Simulation summary

Formula	System	Method	Remark	Mean Bader charge per cation in cation plane 13 [e]	Mean Bader charge per cation in cation plane 14 [e]	Mean Bader charge per cation in cation plane 15 [e]	Mean Bader charge per cation in cation plane 16 [e]	Mean Bader charge per cation in cation plane 17 [e]
tetragonal P4mm PbZr$_{0.5}$Ti$_{0.5}$O$_{3}$(001) ferroelectric capacitor with V(001) electrodes under short-circuit boundary conditions	17 cation planes thick, ending in (Zr,Ti)O2, ordered alloy, bcc V strained to fit the film, abrupt single-domain model, planes counted from the interface that the polarization points away from	r2SCAN+rVV10	not checked against measurements; the electrode is strained by up to 5.3%	2.45	1.40	2.44	1.39	1.85